According to DFT (PBEsol), ZrSc2Ti3Sn3 (Amm2) has a lowest optical-branch frequency at the BZ center (negative for an imaginary mode) of 95.05 cm⁻¹.

At the r²SCAN+rVV10 level, YScAlN3 (#44) (remark: doubtful: it includes the strain energy of another functional's geometry) shows a heat of formation of -1.75 eV/atom.